DFT results

At the GGA-PBEsol level, NaLi2LaBi2 [P-3m1] shows a shear modulus (VRH average) of 29.50 GPa, a modulus of elasticity (Hill average) of 70.17 GPa, an elastic stiffness constant C11 of 82.86 GPa, an elastic stiffness constant C12 of 15.76 GPa and an elastic stiffness constant C13 of 19.95 GPa.

According to r²SCAN, Cd3PbTe4 [P-43m] has a shear modulus (VRH average) of 3.94 GPa, a modulus of elasticity (Hill average) of 11.42 GPa, an elastic stiffness constant C11 of 43.35 GPa, an elastic stiffness constant C12 of 32.35 GPa and an elastic stiffness constant C44 of 3.15 GPa.